DFT results

| Formula | Symmetry | System | Functional | Remark | Result | expt. |
|---|---|---|---|---|---|---|
| ordered AlP<sub>0.5</sub>As<sub>0.5</sub> | P3m1 | applied [1-100]–[0001] shear of +2.4% | DFT (PBEsol) | - | wavenumber of the lowest-lying optical phonon at the Brillouin zone centre (negative if imaginary) 82.57 cm⁻¹; direction-averaged optical dielectric constant 8.969 | - |
| Ni1 Ru1 | P4/mmm | keeping the NiCu lattice | PET-OMat-S (machine-learned potential) | - | wavenumber of the lowest-lying optical phonon at the Brillouin zone centre (negative if imaginary) 224.8 cm⁻¹ | - |
| ZrN | P63/mmc | - | PET-OMat-S (machine-learned potential) | - | wavenumber of the lowest-lying optical phonon at the Brillouin zone centre (negative if imaginary) 166.2 cm⁻¹ | - |
| ordered Sn<sub>0.5</sub>Ge<sub>1.5</sub>SiN<sub>4</sub> | Pm | - | PET-OMat-S (machine-learned potential) | - | wavenumber of the lowest-lying optical phonon at the Brillouin zone centre (negative if imaginary) 83.36 cm⁻¹ | - |
| Ni1 W3 | Fm-3m | - | SevenNet-0 (machine-learned potential) | - | wavenumber of the lowest-lying optical phonon at the Brillouin zone centre (negative if imaginary) 101.6 cm⁻¹ | - |
| Au1 Ni5 Zn6 | Pmmm | - | DFT (PBEsol) | - | wavenumber of the lowest-lying optical phonon at the Brillouin zone centre (negative if imaginary) 86.29 cm⁻¹ | - |
| ordered Ca<sub>0.5</sub>Sr<sub>0.5</sub>HfO<sub>3</sub> | Pmm2 | - | MACE-MPA-0 (machine-learned potential) | - | wavenumber of the lowest-lying optical phonon at the Brillouin zone centre (negative if imaginary) 65.62 cm⁻¹ | - |
| Hf1 O4 Si1 | F-43m | biaxial ε<sub>∥</sub> = -1%, (001) plane | DFT (PBE) | - | wavenumber of the lowest-lying optical phonon at the Brillouin zone centre (negative if imaginary) 16.86 cm⁻¹; direction-averaged optical dielectric constant 2.233 | unstrained Hf1 O4 Si1 (phase not stated): electronic permittivity 3.8 |
| PtAu2CdZn4 | R-3m | - | MACE-MPA-0 (machine-learned potential) | - | wavenumber of the lowest-lying optical phonon at the Brillouin zone centre (negative if imaginary) 13.10 cm⁻¹ | - |
| C1 N1 Zr2 | P4/mmm | - | PET-MAD-S 1.6 (machine-learned potential) | - | wavenumber of the lowest-lying optical phonon at the Brillouin zone centre (negative if imaginary) 188.5 cm⁻¹ | - |
| O6 Sn1 Sr1 Ta2 | P4/mmm | - | MACE-MPA-0 (machine-learned potential) | - | wavenumber of the lowest-lying optical phonon at the Brillouin zone centre (negative if imaginary) 57.55 cm⁻¹ | - |
| Al1 In4 N6 Sc1 | P3m1 | - | PET-OMat-S (machine-learned potential) | - | wavenumber of the lowest-lying optical phonon at the Brillouin zone centre (negative if imaginary) 48.82 cm⁻¹ | - |
| ordered Sc<sub>0.75</sub>Ga<sub>0.25</sub>N | Pm | keeping the In<sub>3</sub>GaN<sub>4</sub> lattice | PET-MAD-S 1.6 (machine-learned potential) | - | wavenumber of the lowest-lying optical phonon at the Brillouin zone centre (negative if imaginary) 137.8 cm⁻¹ | - |
| ordered MgSn<sub>0.5</sub>Ge<sub>0.5</sub>O<sub>3</sub> | R3 | at p = 4 GPa | rigid-ion Morse (force field) | - | wavenumber of the lowest-lying optical phonon at the Brillouin zone centre (negative if imaginary) 185.6 cm⁻¹ | - |
| MoVSi | F-43m | - | DFT (PBEsol) | - | wavenumber of the lowest-lying optical phonon at the Brillouin zone centre (negative if imaginary) 169.5 cm⁻¹ | - |
| xenotime YPO<sub>4</sub> | I4<sub>1</sub>/amd | applied [100]–[001] shear of +6.75% | PET-MAD-S 1.6 (machine-learned potential) | - | wavenumber of the lowest-lying optical phonon at the Brillouin zone centre (negative if imaginary) 107.3 cm⁻¹ | - |
| ordered Sn<sub>0.5</sub>Ge<sub>0.5</sub> | Fmmm | applied [010]–[100] shear of +2.25% | PET-OMAD-S (machine-learned potential) | - | wavenumber of the lowest-lying optical phonon at the Brillouin zone centre (negative if imaginary) 42.22 cm⁻¹ | - |
| ordered K<sub>1.5</sub>Na<sub>0.5</sub>CrO<sub>4</sub> | P-3m1 | at p = 6 GPa | DFT (PBE) | - | wavenumber of the lowest-lying optical phonon at the Brillouin zone centre (negative if imaginary) 44.04 cm⁻¹ | - |
| rock salt CeO | - | biaxial ε<sub>∥</sub> = -1.5%, (111) plane | DFT (PBEsol) | - | wavenumber of the lowest-lying optical phonon at the Brillouin zone centre (negative if imaginary) 384.2 cm⁻¹ | - |
| wurtzite AlN | P6<sub>3</sub>mc | biaxial ε<sub>∥</sub> = -0.75%, (0001) plane | DFT (PBE) | - | wavenumber of the lowest-lying optical phonon at the Brillouin zone centre (negative if imaginary) 234.4 cm⁻¹; direction-averaged optical dielectric constant 4.525 | unstrained AlN (P63mc): electronic permittivity 4.6 |
| Bi1 S1 Sb1 Te2 | - | 2D slab | revPBE+D3(BJ) | - | wavenumber of the lowest-lying optical phonon at the Brillouin zone centre (negative if imaginary) 44.63 cm⁻¹ | - |
| ordered Si<sub>0.5</sub>Ge<sub>0.5</sub> | P3m1 | - | GFN1-xTB (tight binding) | - | wavenumber of the lowest-lying optical phonon at the Brillouin zone centre (negative if imaginary) 55.69 cm⁻¹ | - |
| Pb3 Th1 | Pm-3m | - | r2SCAN meta-GGA | - | wavenumber of the lowest-lying optical phonon at the Brillouin zone centre (negative if imaginary) 67.67 cm⁻¹ | - |
| ordered Hf<sub>0.5</sub>Ti<sub>0.5</sub>O<sub>2</sub> | I-4m2 | (001) biaxial strain, ε<sub>∥</sub> = +2.4%, ε<sub>⊥</sub> = 0 | DFT (PBEsol) | - | wavenumber of the lowest-lying optical phonon at the Brillouin zone centre (negative if imaginary) -214.3 cm⁻¹; direction-averaged optical dielectric constant 5.475; zero-frequency electronic refractive index (directional average) 2.340; n<sub>e</sub> − n<sub>o</sub> -0.132 | Hf0.5Ti0.5O2 (orthorhombic, Pbcn): refractive index 2.08 (film, at 550 nm, as deposited, XPS Hf:Ti 0.48:0.52) |
| Al3 O6 Sc1 | P-3m1 | (0001) biaxial strain, ε<sub>∥</sub> = -3%, ε<sub>⊥</sub> = 0 | DFT (PBEsol) | - | wavenumber of the lowest-lying optical phonon at the Brillouin zone centre (negative if imaginary) 142.2 cm⁻¹; direction-averaged optical dielectric constant 3.650; zero-frequency electronic refractive index (directional average) 1.910; n<sub>e</sub> − n<sub>o</sub> -0.076 | - |
| Al4 B1 In1 N6 | Cm | - | MACE-MPA-0 (machine-learned potential) | - | wavenumber of the lowest-lying optical phonon at the Brillouin zone centre (negative if imaginary) -351.9 cm⁻¹ | - |
| As3 Sb5 | Cm | - | PET-MAD-S 1.6 (machine-learned potential) | doubtful: it relaxed to a cell whose proportions differ from the given one's by over 8% | wavenumber of the lowest-lying optical phonon at the Brillouin zone centre (negative if imaginary) 44.51 cm⁻¹ | - |
| Re1 S1 Se1 | - | 2D slab | DFT (PBEsol) | - | wavenumber of the lowest-lying optical phonon at the Brillouin zone centre (negative if imaginary) 152.8 cm⁻¹ | - |
| Ge4 Sc1 Sn3 | Pm-3m | - | DFT (PBE) | - | wavenumber of the lowest-lying optical phonon at the Brillouin zone centre (negative if imaginary) -55.46 cm⁻¹ | - |
| ordered Hg<sub>0.5</sub>Zn<sub>0.5</sub>S | P3m1 | biaxial ε<sub>∥</sub> = +0.5%, (10-10) plane | PET-OMAD-S+D3(BJ) (machine-learned potential) | - | wavenumber of the lowest-lying optical phonon at the Brillouin zone centre (negative if imaginary) 36.08 cm⁻¹ | - |
| Ga1 In5 P6 | P-4m2 | - | PET-MAD-S 1.6+D3(BJ) (machine-learned potential) | - | wavenumber of the lowest-lying optical phonon at the Brillouin zone centre (negative if imaginary) 48.50 cm⁻¹ | - |
| ordered Sc<sub>0.5</sub>In<sub>0.5</sub>N | P-6m2 | under uniaxial strain of +3.6% in the [0001] direction, other dimensions fixed | DFT (PBEsol) | - | wavenumber of the lowest-lying optical phonon at the Brillouin zone centre (negative if imaginary) -113.8 cm⁻¹ | - |